Calculated properties

monoclinic ZrO2 [P21/c], F on O's site next to interstitial F, charge +1, spin 1/2, on the O site with 3 Zr at a mean 2.09 Å, about C1 symmetry, nucleus: Zr with 7 O at 2.05 to 2.27 Å, 3.53 Å from the atom with the most spin by DD-PBE0 on HSE06 geometries → quadrupolar coupling constant of ⁹¹Zr -19.6 MHz, atomic spin population (Voronoi partitioning) -0.001 electrons
HZO (HfZrO4) [Pc, No. 7], Y-H pair (Y_Zr–H_i), polar orthorhombic phase, Hf and Zr in alternate (001) planes, charge -1, spin 1/2, about C1 symmetry, nucleus: Zr with 7 O at 2.04 to 2.31 Å, 3.55 Å from the atom with the most spin by r²SCAN on HSE06 geometries (remark: not checked against measurements; this charge is never the stable one) → quadrupolar coupling constant of ⁹¹Zr 21.3 MHz